First-principles data

PET-OMAD-S (machine-learned potential) run on Be (beryllium) in P42/mnm finished: energy relative to the hcp structure = 48.23 meV/atom
GFN1-xTB (tight binding) run on Pd (palladium) in Fm-3m finished: energy relative to the hcp structure = -12.71 meV/atom
PET-MAD-S 1.6 (machine-learned potential) run on β-titanium finished: energy relative to the hcp structure = 126.2 meV/atom
GFN1-xTB (tight binding) run on 4H-metallic silver, P63/mmc symmetry prior to optimization finished: energy relative to the hcp structure = -1.76 meV/atom